First-principles data

[r2SCAN] tetragonal W₃NiRh₄ in I4/mmm: average QTAIM atomic volume of W = 13.7 Å3, average QTAIM atomic volume of Ni = 10.9 Å3, average QTAIM atomic volume of Rh = 15.0 Å3
[r2SCAN] Rb in Fddd: average QTAIM atomic volume of Rb = 97.3 Å3
[r2SCAN] rhombohedral Zr₂Zn₁₆Al in R3m: average QTAIM atomic volume of Zr = 16.7 Å3, average QTAIM atomic volume of Zn = 14.6 Å3, average QTAIM atomic volume of Al = 13.3 Å3
[r2SCAN+U] tetragonal CaLaNiO₄ in I4mm: average QTAIM atomic volume of Ca = 11.8 Å3, average QTAIM atomic volume of La = 17.5 Å3, average QTAIM atomic volume of Ni = 7.1 Å3, average QTAIM atomic volume of O = 12.6 Å3
[r2SCAN] trigonal Pt₃Ag₂ in P-3m1: average QTAIM atomic volume of Pt = 16.8 Å3, average QTAIM atomic volume of Ag = 14.6 Å3
[r2SCAN+rVV10] monoclinic Ba₃Si₂P₄ in C2/c: average QTAIM atomic volume of Ba = 27.2 Å3, average QTAIM atomic volume of Si = 12.9 Å3, average QTAIM atomic volume of P = 33.0 Å3
[r2SCAN] CrNi9Sn2 in P4/mmm: average QTAIM atomic volume of Cr = 9.8 Å3, average QTAIM atomic volume of Ni = 11.6 Å3, average QTAIM atomic volume of Sn = 14.7 Å3
[r2SCAN] cubic YPt₄Ag in F-43m: average QTAIM atomic volume of Y = 14.0 Å3, average QTAIM atomic volume of Pt = 18.7 Å3, average QTAIM atomic volume of Ag = 17.8 Å3
[r2SCAN] orthorhombic Mg₆Ag₂Ga in Immm: average QTAIM atomic volume of Mg = 9.2 Å3, average QTAIM atomic volume of Ag = 41.5 Å3, average QTAIM atomic volume of Ga = 46.2 Å3
[r2SCAN] orthorhombic La₂AgIn in Pmm2: average QTAIM atomic volume of La = 25.6 Å3, average QTAIM atomic volume of Ag = 30.3 Å3, average QTAIM atomic volume of In = 33.0 Å3
[r2SCAN+U] gamma-Ni₂SiO₄: average QTAIM atomic volume of Ni = 8.2 Å3, average QTAIM atomic volume of Si = 2.9 Å3, average QTAIM atomic volume of O = 11.5 Å3
[r2SCAN] tetragonal NiPd₂Pt₅ in I4/mmm: average QTAIM atomic volume of Ni = 9.8 Å3, average QTAIM atomic volume of Pd = 14.1 Å3, average QTAIM atomic volume of Pt = 16.0 Å3
[r2SCAN] orthorhombic Sc₆IrAu₅ in Cmmm: average QTAIM atomic volume of Sc = 10.7 Å3, average QTAIM atomic volume of Ir = 27.9 Å3, average QTAIM atomic volume of Au = 26.9 Å3
[r2SCAN] rhombohedral Cs₂NpIr₃O₁₂ in R-3m: average QTAIM atomic volume of Cs = 35.2 Å3, average QTAIM atomic volume of Np = 14.0 Å3, average QTAIM atomic volume of Ir = 10.9 Å3, average QTAIM atomic volume of O = 13.3 Å3
[r2SCAN] monoclinic Sm₄Mg₇Ge₆ in C2/m: average QTAIM atomic volume of Sm = 21.2 Å3, average QTAIM atomic volume of Mg = 7.2 Å3, average QTAIM atomic volume of Ge = 40.8 Å3
[r2SCAN] orthorhombic Ho₂ReB₆ in Pbam: average QTAIM atomic volume of Ho = 13.2 Å3, average QTAIM atomic volume of Re = 15.3 Å3, average QTAIM atomic volume of B = 9.1 Å3
[r2SCAN] hexagonal La₄N₂BrCl in P-6m2: average QTAIM atomic volume of La = 23.3 Å3, average QTAIM atomic volume of N = 15.5 Å3, average QTAIM atomic volume of Br = 30.6 Å3, average QTAIM atomic volume of Cl = 26.8 Å3
[r2SCAN] monoclinic Mg₃Cu₄Al₇ in C2/m: average QTAIM atomic volume of Mg = 6.5 Å3, average QTAIM atomic volume of Cu = 27.8 Å3, average QTAIM atomic volume of Al = 13.5 Å3
[r2SCAN+rVV10] orthorhombic BaSrZnSe₃ in Pnma: average QTAIM atomic volume of Ba = 26.6 Å3, average QTAIM atomic volume of Sr = 19.8 Å3, average QTAIM atomic volume of Zn = 14.4 Å3, average QTAIM atomic volume of Se = 35.9 Å3
[r2SCAN+rVV10] monoclinic BaSnS₃ in C2/c: average QTAIM atomic volume of Ba = 27.4 Å3, average QTAIM atomic volume of Sn = 14.2 Å3, average QTAIM atomic volume of S = 28.8 Å3
[r2SCAN+rVV10] rhombohedral Hf₂AsTe₂ in R-3m: average QTAIM atomic volume of Hf = 14.4 Å3, average QTAIM atomic volume of As = 25.8 Å3, average QTAIM atomic volume of Te = 37.1 Å3
[r2SCAN] Sc5CuIn3 in P63/mcm: average QTAIM atomic volume of Sc = 13.1 Å3, average QTAIM atomic volume of Cu = 23.4 Å3, average QTAIM atomic volume of In = 36.6 Å3
[r2SCAN] tetragonal La₂Pt₂In in P4/mbm: average QTAIM atomic volume of La = 21.2 Å3, average QTAIM atomic volume of Pt = 27.0 Å3, average QTAIM atomic volume of In = 27.5 Å3
[r2SCAN+U] monoclinic CaLaCuFeO₆ in Pc: average QTAIM atomic volume of Ca = 11.5 Å3, average QTAIM atomic volume of La = 16.9 Å3, average QTAIM atomic volume of Cu = 7.7 Å3, average QTAIM atomic volume of Fe = 6.5 Å3, average QTAIM atomic volume of O = 11.7 Å3